Simulation summary

Q: What does HSE06@PBE give for the (100) face of orthorhombic GaLiSSe (Pmn21) (5.8 Å thick film)?
A: The computed band gap is 2.89 eV.

Task: estimate the GGA-PBE result for the (010) face of orthorhombic Ru2Si3WZr3 (Amm2) (17.7 Å thick film) (remark: doubtful: it includes the strain energy of another functional's geometry).
Answer: surface energy 2.48 J/m2

Q: What does GGA-PBE give for the (11-20) face of rhombohedral Na2NbO6Ta (R-3) (11.0 Å thick film)?
A: The ionization energy is 6.56 eV.

Q: What does GGA-PBE give for a sheet of Pt4SSe7 (remark: doubtful)?
A: The electron affinity is 4.29 eV.